Relaxed structures from a DFT study of the aqueous cleavage of the Si-O bond of Si(OH)2-O in the ring Si(OH)2O(SiH2O) (a cluster model of strained SiO2) by H2F3⁻; 3 further explicit waters

They can include metastable forms and fragments. Learned potentials proposed many of the starting structures.

The reactants' complex (3 F, 12 H, 7 O and 2 Si atoms, charge -1, singlet), relaxed in B3LYP-D4 in a continuum of water:
24
pbc="F F F"
O 1.589 -0.777 -1.155
Si 1.739 0 0.238
O 1.166 1.498 0.288
O 3.307 -0.071 0.834
Si 2.835 -0.985 2.168
O 1.257 -0.933 1.578
F -2.427 -1.386 -1.379
F -0.922 2.127 -3.101
F -1.004 2.3 -0.785
O -0.325 -0.557 -2.893
O -2.464 0.358 0.229
O -1.281 -0.449 2.51
H 0.843 -0.634 -1.826
H 0.328 1.804 -0.17
H 3.409 -2.341 2.178
H 3.002 -0.28 3.45
H -0.967 2.232 -2.071
H -2.441 -0.61 -0.644
H -0.529 0.384 -3.079
H -1.118 -0.895 -2.419
H -2.023 0.066 1.075
H -1.928 1.114 -0.127
H -0.36 -0.698 2.264
H -1.687 -1.267 2.837

The products' complex (3 F, 12 H, 7 O and 2 Si atoms, charge -1, singlet), relaxed in B3LYP-D4 in a continuum of water:
24
pbc="F F F"
O 1.157 -0.388 -1.763
Si 0.97 1.068 -1.09
O -0.563 1.427 -0.699
O 1.896 1.331 0.204
Si 2.471 0.887 1.681
O 2.367 -0.728 1.906
F -0.251 -2.353 -0.88
F -2.396 -2.086 -1.693
F 1.495 2.104 -2.207
O -1.455 0.686 1.833
O -0.08 -1.718 1.729
O -2.562 0.57 -2.166
H 0.632 -1.166 -1.421
H -1.316 1.126 -1.296
H 3.901 1.246 1.742
H 1.681 1.63 2.69
H -1.419 -2.224 -1.319
H -0.172 -1.99 0.786
H -1.157 1.041 0.965
H -1.049 1.269 2.492
H 1.454 -1.147 1.869
H -0.624 -0.899 1.809
H -2.552 -0.409 -2.056
H -2.427 0.72 -3.115

An intermediate (3 F, 12 H, 7 O and 2 Si atoms, charge -1, singlet), relaxed in B3LYP-D4 in a continuum of water:
24
pbc="F F F"
O -0.998 -0.814 1.458
Si 0.593 -0.379 1.768
O 1.766 -0.864 0.673
O 0.983 0.71 3.032
Si 0.756 2.111 2.158
O 0.35 1.2 0.847
F -0.861 -2.39 -2.266
F 0.848 -1.72 2.777
F -2.097 1.313 -2.16
O -2.227 -0.961 -0.955
O 1.368 -0.805 -2.068
O 0.21 1.515 -1.678
H -1.255 -1.652 1.873
H 0.628 -1.435 -2.213
H -0.336 2.955 2.687
H 1.993 2.906 1.997
H -2.237 -0.065 -1.405
H 2.175 -1.715 0.895
H -0.876 1.441 -1.932
H -1.776 -0.834 -0.08
H 0.652 0.655 -1.973
H 1.563 -0.877 -1.104
H 0.267 1.455 -0.657
H -1.487 -1.753 -1.673

An intermediate (3 F, 12 H, 7 O and 2 Si atoms, charge -1, singlet), relaxed in B3LYP-D4 in a continuum of water:
24
pbc="F F F"
O -0.962 -0.858 1.509
Si 0.631 -0.39 1.765
O 1.78 -0.893 0.646
O 1.047 0.713 3.012
Si 0.781 2.093 2.114
O 0.354 1.156 0.832
F -0.391 -2.25 -2.427
F 0.932 -1.718 2.784
F -2.582 1.07 -1.941
O -2.21 -1.044 -0.887
O 1.318 -0.683 -1.996
O 0.132 1.685 -1.775
H -1.193 -1.692 1.945
H 0.42 -1.529 -2.238
H -0.305 2.939 2.657
H 2.005 2.9 1.913
H -2.428 0.15 -1.471
H 2.189 -1.746 0.857
H -0.822 1.573 -1.96
H -1.746 -0.928 -0.016
H 0.883 0.221 -2.045
H 1.546 -0.779 -1.03
H 0.198 1.561 -0.79
H -1.579 -1.548 -1.457
